- monoclinic Bi3BrS4 in C2/m: r2SCAN+rVV10 magnetic moment 0.00 μ_B/atom
- tetragonal BaGeMn in P4/nmm: r2SCAN meta-GGA magnetic moment 0.00 μ_B/atom
- cubic Cu3Mn4O12Sr in Im-3: r2SCAN meta-GGA magnetic moment 0.45 μ_B/atom
- rhombohedral germanium diiodide in R-3m: r2SCAN+D4 magnetic moment 0.00 μ_B/atom
- hexagonal AsKZn in P63/mmc: r2SCAN+rVV10 magnetic moment 0.00 μ_B/atom
- KUN2 in R-3m: r2SCAN meta-GGA magnetic moment 0.00 μ_B/atom
- monoclinic B2BiO6Sb in P21: HSE06 hybrid DFT magnetic moment 0.00 μ_B/atom
- tetragonal S4SiZn2 in I-42m: r2SCAN+rVV10 magnetic moment 0.00 μ_B/atom
- orthorhombic B4Cr3 in Immm: DFT (PBE) magnetic moment 0.00 μ_B/atom
- hexagonal Sb5Sm3Ti in P63/mcm: r2SCAN+rVV10 (remark: 4f moments left out) magnetic moment 0.00 μ_B/atom
- Ga2Te3 in Cc: r2SCAN meta-GGA magnetic moment 0.00 μ_B/atom
- Zr2Cr3Ni in Cmcm: r2SCAN+rVV10 magnetic moment 0.38 μ_B/atom
- MoRhP in Pnma: r2SCAN meta-GGA magnetic moment 0.00 μ_B/atom
- Ca2AlAsO6 in R-3: r2SCAN meta-GGA magnetic moment 0.00 μ_B/atom
- orthorhombic ferric oxyhydroxide in Pca21: r2SCAN+U magnetic moment 0.00 μ_B/atom
- cubic BO4V2 in F-43m: DFT (PBE) magnetic moment 0.14 μ_B/atom
- trigonal CaMg3Se4 in P3m1: r2SCAN meta-GGA magnetic moment 0.00 μ_B/atom
- orthorhombic mercury(II) oxide in Ibca: r2SCAN+D4 magnetic moment 0.00 μ_B/atom
- Mg5B6O14 in P-1: PBE0 magnetic moment 0.00 μ_B/atom
- tetragonal Al4EuLu3 in I4/mmm: r2SCAN meta-GGA magnetic moment 0.00 μ_B/atom
- CsCl-type LiPd in Pm-3m: DFT (PBE) magnetic moment 0.00 μ_B/atom
- tetragonal ClGa4La2Y in I4/mcm: DFT (PBE) magnetic moment 0.00 μ_B/atom
- tetragonal AgBr6PdRb2 in I4/mmm: HSEsol magnetic moment 0.06 μ_B/atom
- tetragonal Bi2MgMn2 in P42/nnm: r2SCAN+rVV10 magnetic moment 0.00 μ_B/atom
- scheelite-type LLF: DFT (PBEsol) magnetic moment 0.00 μ_B/atom
- orthorhombic Al3AsP2 in Cmc21: r2SCAN meta-GGA magnetic moment 0.00 μ_B/atom
- KSeH in P21/m: r2SCAN meta-GGA magnetic moment 0.00 μ_B/atom
- cubic InTm3 in Pm-3m: r2SCAN meta-GGA (remark: 4f moments left out) magnetic moment 0.36 μ_B/atom
- TlFe3O6 in P312: r2SCAN+U magnetic moment 0.00 μ_B/atom
- tetragonal Cd2GeS4 in I-4: HSEsol magnetic moment 0.00 μ_B/atom
- LiScAgSi2 in I-4m2: r2SCAN meta-GGA magnetic moment 0.00 μ_B/atom
- cubic Al2Ca3F14Na2 in I213: r2SCAN0 magnetic moment 0.00 μ_B/atom